When BaFeO6RuSr (space group #216) (1:1 superlattice) is calculated with PBEsol+DMFT (remark: not the ground state), the largest local d moment surviving at long times in the paramagnet is 4.617 μB and the largest equal-time local magnetic moment of any d shell is 4.655 μB.